{"compound": "Mg2Si", "space_group": "Fm-3m", "method": "GGA-PBEsol", "isotropic aggregate VP [km s⁻¹]": 7.657, "transverse sound velocity vt of the polycrystalline aggregate [km s⁻¹]": 4.790, "elastic Debye temperature θD [K]": 568.8, "expt.": "Debye temperature = 398 K"}
{"compound": "monoclinic intermetallic AgCu5Sn2", "space_group": "No. 6", "system": "+0.5% biaxial strain parallel to (001)", "method": "DFT-LDA", "density of electronic states g(E) within roughly 0.2 eV on either side of the Fermi level [states/eV per atom]": 0.266, "elastic strain energy [meV/atom]": 0.307, "average in-plane stress (tensile positive) [GPa]": 0.705}
{"compound": "cubic MnFeTi4O8 (manganese iron titanium oxide)", "space_group": "No. 216", "system": "+2% biaxial strain parallel to (001)", "method": "GGA-PBEsol", "atomic volume [Å³/atom]": 10.8}
{"compound": "tetragonal LiInO2", "system": "+3% biaxial strain parallel to (001)", "method": "GGA-PBEsol", "computed direct band gap [eV]": 2.363}
{"compound": "WC-type MoN", "space_group": "P-6m2", "method": "GGA-PBE", "lowest zone-center optical phonon frequency (negative if imaginary) [cm⁻¹]": 478.2}
{"compound": "tetragonal Li5AgO2S", "space_group": "No. 123", "system": "+1.5% uniaxial strain parallel to [100]", "method": "optB88-vdW", "atomic volume [Å³/atom]": 13.7}
{"compound": "orthorhombic CdZnSeTe", "space_group": "No. 46", "method": "GGA-PBE", "atomic volume [Å³/atom]": 29.6}
{"compound": "SrSnSe2Te", "system": "two-dimensional (2D) nanosheet", "method": "rev-vdW-DF2", "ΔEf [eV per atom]": -0.60}
{"compound": "GeSi3C4", "space_group": "P3m1", "system": "+1.5% biaxial strain in the (0001) plane", "method": "PET-MAD-S 1.6 (machine-learned potential)", "atomic volume [Å³/atom]": 11.0}
{"compound": "PtAg6CuAl8", "space_group": "Pmmm", "method": "r²SCAN", "density of electronic states g(E) within roughly 0.4 eV on either side of the Fermi level [states/eV per atom]": 0.315}
{"compound": "orthorhombic Co4HfTaSi4 (cobalt hafnium tantalum silicide)", "space_group": "No. 65", "method": "PET-OMat-S (machine-learned potential)", "ΔEf [eV per atom]": -0.63}
{"compound": "tetragonal Sn2CGe", "space_group": "No. 115", "method": "r²SCAN", "atomic volume [Å³/atom]": 21.9}
{"compound": "orthorhombic CaCo10Ga3C (calcium cobalt gallium carbide)", "space_group": "No. 42", "method": "GGA-PBE", "ΔEf [eV per atom]": -0.12}
{"compound": "RuPd", "space_group": "P4/mmm", "method": "revTPSS", "density of electronic states g(E) within roughly 0.2 eV on either side of the Fermi level [states/eV per atom]": 1.505, "average electron speed at the Fermi level [10⁵ m/s]": 3.859}
{"compound": "trigonal Hf2MoCN2", "space_group": "No. 164", "method": "r²SCAN", "ΔEf [eV per atom]": -1.17}
{"compound": "tetragonal BaNbAg2Sb4 (barium niobium silver antimonide)", "space_group": "No. 99", "method": "GGA-PBEsol", "density of electronic states g(E) within roughly 0.2 eV on either side of the Fermi level [states/eV per atom]": 0.400}